Relaxed structures from a DFT study of the recoil ejection of Al from the surface of initially bare Al(111), then modified (added H: 29.0 per nm²)

They can include metastable forms, forms that only their symmetry keeps from distorting, and reference structures, such as a clean host or a free molecule. Many lattices were held, and may come from another functional. Learned potentials proposed many of the starting structures, and made any amorphous part.

A slab (60 Al and 24 H atoms), relaxed in r2SCAN with the first 24 atoms held:
84
Lattice="9.7696 0 0 -4.8848 8.4608 0 0 0 26.3" pbc="T T F"
Al 3.256 0 2
Al 8.141 0 2
Al 0.814 1.41 2
Al 5.699 1.41 2
Al -1.628 2.82 2
Al 3.256 2.82 2
Al 0.814 4.23 2
Al 5.699 4.23 2
Al -1.628 5.641 2
Al 3.256 5.641 2
Al -4.071 7.051 2
Al 0.814 7.051 2
Al 1.628 0 4.303
Al 6.513 0 4.303
Al -0.814 1.41 4.303
Al 4.071 1.41 4.303
Al 1.628 2.82 4.303
Al 6.513 2.82 4.303
Al -0.814 4.23 4.303
Al 4.071 4.23 4.303
Al -3.256 5.641 4.303
Al 1.628 5.641 4.303
Al -0.814 7.051 4.303
Al 4.071 7.051 4.303
Al 2.46 1.425 6.629
Al 7.344 1.425 6.629
Al -0.023 2.846 6.644
Al 4.861 2.846 6.644
Al 0.018 5.611 6.63
Al 4.903 5.611 6.629
Al -2.43 7.043 6.635
Al 2.455 7.043 6.635
Al -4.869 8.459 6.623
Al 0.016 8.459 6.623
Al 2.422 4.196 6.657
Al 7.307 4.196 6.657
Al 3.286 0.042 8.918
Al 8.17 0.042 8.917
Al 0.819 1.444 8.912
Al 5.704 1.444 8.912
Al -1.625 5.618 8.929
Al 3.26 5.618 8.929
Al -4.043 7.004 8.928
Al 0.842 7.004 8.929
Al -1.623 2.844 9.12
Al 3.262 2.844 9.119
Al 0.813 4.215 9.152
Al 5.698 4.215 9.152
H -1.579 3.106 10.924
H 3.306 3.106 10.924
H 0.858 3.932 10.946
H 5.741 3.933 10.946
Al -0.739 7.084 11.149
Al 4.145 7.086 11.149
Al -3.185 8.379 11.149
Al 1.7 8.381 11.148
H 1.823 1.493 11.847
H 6.709 1.493 11.85
H -0.597 5.544 11.907
H 4.287 5.547 11.908
H -0.639 1.197 12.317
H 4.246 1.196 12.314
H -3.072 5.829 12.356
H 1.814 5.829 12.356
Al 3.12 2.477 12.49
Al 8.006 2.479 12.491
Al 0.68 4.548 12.515
Al 5.564 4.549 12.516
H 1.969 3.582 13.15
H 6.854 3.583 13.15
H -0.478 3.434 13.152
H 4.406 3.433 13.151
Al 3.435 0.024 13.39
Al 8.318 0.026 13.39
Al -3.896 7.008 13.411
Al 0.989 7.008 13.411
H 2.76 1.459 14.002
H 7.646 1.461 14.005
H 0.327 5.578 14.047
H 5.212 5.578 14.047
H -2.615 7.416 14.424
H 2.269 7.417 14.424
H -0.173 8.111 14.42
H 4.709 8.107 14.421
